Computed values

Compound & Case & Functional & Remark & Segregation energy at the most stable site, relative to a substitutional site in bulk Cu (negative = favorable segregation) [eV] \\
\hline
scandium at the Σ5 (310)[001] symmetric tilt grain boundary in fcc copper & solute concentration at the boundary of 1 atom/0.81 nm² & RPBE & the same calculation in r2SCAN missed its lab check & -1.22 \\